When the reaction O-H* + O-Ti(OH)3* → (O)2Ti(OH)2* + H2O (condensation; following O-H* + TiCl4 → O-TiCl3* + HCl and then O-TiCl3* + H2O → O-TiCl2(OH)* + HCl and then O-TiCl2(OH)* + H2O → O-TiCl(OH)2* + HCl and then O-TiCl(OH)2* + H2O → O-Ti(OH)3* + HCl; the grafted Ti is bonded to two O of the surface) on hydroxylated anatase TiO2(001) with 4.7 terminal OH/nm² (1.28 nm² surface cell) is calculated with r²SCAN+rVV10, the Bader charge of the reacting Ti atom at the transition state is 2.31 e and the Bader charge of the reacting H atom at the transition state is 0.65 e.